DFT results

PdSe2 monolayer on a Cr(100) electrode by r²SCAN+rVV10 (remark: the sheet didn't stay whole) → unrelaxed work of separation 5.85 J/m², spacing 1.38 Å, work function of the contact 4.13 eV, change of vacuum level on adding the sheet 1.36 eV
monolayer GaS on RhTe2 by r²SCAN+rVV10 → unrelaxed work of separation 0.245 J/m², spacing 3.49 Å, work function of the contact 5.19 eV, change of vacuum level on adding the sheet -0.301 eV
WSi2N4 monolayer on a Cu(111) electrode by r²SCAN+rVV10 → unrelaxed work of separation 0.429 J/m², spacing 3.20 Å, work function of the contact 4.95 eV, change of vacuum level on adding the sheet -0.842 eV
GaS monolayer on a Ta(110) electrode by r²SCAN+rVV10 (remark: the sheet didn't stay whole) → unrelaxed work of separation 6.17 J/m², spacing 1.78 Å, work function of the contact 4.98 eV, change of vacuum level on adding the sheet 0.207 eV
SnS monolayer on a ZrC(100) electrode by r²SCAN+rVV10 (remark: the sheet didn't stay whole) → unrelaxed work of separation 0.842 J/m², spacing 2.88 Å, work function of the contact 4.03 eV, change of vacuum level on adding the sheet 0.318 eV
Bi2Se3 monolayer on a Pd(111) electrode by r²SCAN+rVV10 (remark: the sheet didn't stay whole) → unrelaxed work of separation 1.82 J/m², spacing 2.23 Å, work function of the contact 5.33 eV, change of vacuum level on adding the sheet -0.293 eV
HfS2 monolayer on an In(101) electrode by r²SCAN+rVV10 → unrelaxed work of separation 0.498 J/m², spacing 3.00 Å, work function of the contact 3.91 eV, change of vacuum level on adding the sheet 1.14 eV
monolayer GaTe on Pd(111) by r²SCAN+rVV10 → unrelaxed work of separation 1.45 J/m², spacing 2.35 Å, work function of the contact 5.37 eV, change of vacuum level on adding the sheet -0.899 eV
MoSi2N4 monolayer on an Al(110) electrode by r²SCAN+rVV10 → unrelaxed work of separation 0.278 J/m², spacing 3.46 Å, work function of the contact 4.04 eV, change of vacuum level on adding the sheet -0.316 eV
ZrSe2 monolayer on an Ag(110) electrode by r²SCAN+rVV10 → unrelaxed work of separation 0.895 J/m², spacing 2.37 Å, work function of the contact 4.15 eV, change of vacuum level on adding the sheet 0.879 eV
TiS3 monolayer on a Nb2CS2 electrode by r²SCAN+rVV10 → unrelaxed work of separation 0.307 J/m², spacing 3.41 Å, work function of the contact 5.78 eV, change of vacuum level on adding the sheet -0.218 eV
SnSe monolayer on a Pt(111) electrode by r²SCAN+rVV10 (remark: the sheet didn't stay whole) → unrelaxed work of separation 1.89 J/m², spacing 2.31 Å, work function of the contact 5.86 eV, change of vacuum level on adding the sheet -1.63 eV
α-In2Se3 monolayer (tetrahedral In down) on a ZrSiSe electrode by r²SCAN+rVV10 → unrelaxed work of separation 0.283 J/m², spacing 3.29 Å, work function of the contact 4.86 eV, change of vacuum level on adding the sheet 1.33 eV
PdSe2 monolayer on an Ag(111) electrode by r²SCAN+rVV10 → unrelaxed work of separation 0.927 J/m², spacing 2.40 Å, work function of the contact 4.55 eV, change of vacuum level on adding the sheet 0.127 eV
monolayer WSi2N4 on TaS2 by r²SCAN+rVV10 → unrelaxed work of separation 0.335 J/m², spacing 3.31 Å, work function of the contact 6.12 eV, change of vacuum level on adding the sheet -0.916 eV
WSi2N4 monolayer on a Ni(100) electrode by r²SCAN+rVV10 → unrelaxed work of separation 0.849 J/m², spacing 2.12 Å, work function of the contact 5.06 eV, change of vacuum level on adding the sheet -1.85 eV
monolayer SnO on PtTe by r²SCAN+rVV10 → unrelaxed work of separation 0.288 J/m², spacing 3.48 Å, work function of the contact 4.78 eV, change of vacuum level on adding the sheet -0.245 eV
monolayer GeS on IrO2(110) by r²SCAN+rVV10 (remark: the sheet didn't stay whole) → unrelaxed work of separation 2.91 J/m², spacing 1.34 Å, work function of the contact 5.98 eV, change of vacuum level on adding the sheet -1.24 eV
HfSe2 monolayer on a Re(10-10) electrode by r²SCAN+rVV10 → unrelaxed work of separation 1.74 J/m², spacing 1.95 Å, work function of the contact 4.82 eV, change of vacuum level on adding the sheet -0.0585 eV
PdS2 monolayer on a VS2 electrode by r²SCAN+rVV10 → unrelaxed work of separation 0.325 J/m², spacing 2.98 Å, work function of the contact 5.67 eV, change of vacuum level on adding the sheet -0.183 eV
monolayer WSi2N4 on Au(110) by r²SCAN+rVV10 → unrelaxed work of separation 0.473 J/m², spacing 2.92 Å, work function of the contact 5.03 eV, change of vacuum level on adding the sheet -0.866 eV
MoS2 monolayer on a Pd(100) electrode by r²SCAN+rVV10 → unrelaxed work of separation 1.66 J/m², spacing 2.21 Å, work function of the contact 5.16 eV, change of vacuum level on adding the sheet -0.0321 eV
monolayer phosphorene on Au(111) by r²SCAN+rVV10 → unrelaxed work of separation 0.895 J/m², spacing 2.64 Å, work function of the contact 5.27 eV, change of vacuum level on adding the sheet -0.531 eV
monolayer Sb2Te3 on Pb(111) by r²SCAN+rVV10 → unrelaxed work of separation 0.434 J/m², spacing 3.22 Å, work function of the contact 3.88 eV, change of vacuum level on adding the sheet 0.354 eV
α-In2Se3 monolayer (tetrahedral In down) on an AuAl2(111) electrode by r²SCAN+rVV10 → unrelaxed work of separation 0.464 J/m², spacing 2.65 Å, work function of the contact 4.43 eV, change of vacuum level on adding the sheet 1.06 eV
monolayer antimonene on Mo(100) by r²SCAN+rVV10 (remark: the sheet didn't stay whole) → unrelaxed work of separation 4.41 J/m², spacing 1.85 Å, work function of the contact 3.93 eV, change of vacuum level on adding the sheet 0.512 eV
InSe monolayer on a Td-WTe2 electrode by r²SCAN+rVV10 → unrelaxed work of separation 0.243 J/m², spacing 3.32 Å, work function of the contact 4.58 eV, change of vacuum level on adding the sheet 0.0799 eV
PtTe2 monolayer on an Ag(110) electrode by r²SCAN+rVV10 → unrelaxed work of separation 0.961 J/m², spacing 2.50 Å, work function of the contact 4.18 eV, change of vacuum level on adding the sheet 0.314 eV
InSe monolayer on an AuIn2(111) electrode by r²SCAN+rVV10 → unrelaxed work of separation 0.357 J/m², spacing 2.86 Å, work function of the contact 4.21 eV, change of vacuum level on adding the sheet 0.0963 eV
GeS monolayer on a RuO2(110) electrode by r²SCAN+rVV10 (remark: the sheet didn't stay whole) → unrelaxed work of separation 1.83 J/m², spacing 1.61 Å, work function of the contact 5.48 eV, change of vacuum level on adding the sheet -0.766 eV
monolayer BiOI on Cu(111) by r²SCAN+rVV10 → unrelaxed work of separation 0.479 J/m², spacing 2.83 Å, work function of the contact 5.04 eV, change of vacuum level on adding the sheet -0.786 eV
PtTe2 monolayer on an Ir(100) electrode by r²SCAN+rVV10 (remark: the sheet didn't stay whole) → unrelaxed work of separation 2.21 J/m², spacing 2.36 Å, work function of the contact 5.75 eV, change of vacuum level on adding the sheet -1.00 eV